When tetragonal SSeSn2 in P4/mmm is calculated with PET-OMAD-S (machine-learned potential), the volume is 25.0 Å³/atom.
We ran MACE-MPA-0+D3(BJ) (machine-learned potential) on Bi2O7Ru2 pyrochlore (biaxially strained by -1% in the (110) plane) and found that its energy relative to the unstrained cell is 2.055 meV/atom and its mean in-plane stress, positive in tension is -2.615 GPa.
When trigonal Al2AsSb in P3m1 (same cell size and shape as Ga2AsSb) is calculated with SevenNet-0 (machine-learned potential), the lowest optical phonon at the zone centre (negative if imaginary) is 66.29 cm⁻¹.
We ran r²SCAN on cubic BN in F-43m (biaxially strained by -1.5% in the (111) plane) and found that its theoretical band gap is 4.97 eV. Experimentally, unstrained BN (zincblende, F-43m) has a band gap of 6.2 eV (298 K).
We ran SevenNet-l3i5 (machine-learned potential) on MgH2TeO5 in C2/c and found that its volume is 12.4 Å³/atom.
When HfS2 in Fm-3m is calculated with GGA-PBE, the density is 6.656 g/cm³, the mean distance to the nearest neighbour is 2.699 Å, the lattice constant a is 6.233 Å and the mean distance from the S site to its 4 nearest neighbours is 2.699 Å. In experiments on HfS2 (hexagonal, P-3m1), the density is 6.03 g/cm³ (theoretical density).
We ran r²SCAN on orthorhombic CuH2NaS2 in Pccm and found that its volume is 16.3 Å³/atom.
When trigonal InN2Sc in P3m1 is calculated with GGA-PBEsol, the bulk modulus is 127 GPa.
We ran optB88-vdW on monoclinic HfO6Sr2Zr in C2/m and found that its volume is 14.0 Å³/atom.
When orthorhombic Hf2O8TiZr in Pmm2 (at p = 5 GPa) is calculated with GGA-PBE, the volume is 10.7 Å³/atom.
We ran HSE06 on cubic SrTiO3 in Pm-3m (+3% uniaxial strain along [001], other dimensions held) and found that its theoretical band gap is 3.13 eV. As measured, unstrained SrTiO3 (cubic perovskite, Pm-3m) has a band gap of 3.2 eV.
We ran PET-OMat-S (machine-learned potential) on ZnCr2O4 in I41/amd (remark: doubtful) and found that its lowest optical phonon at the zone centre (negative if imaginary) is 176.8 cm⁻¹.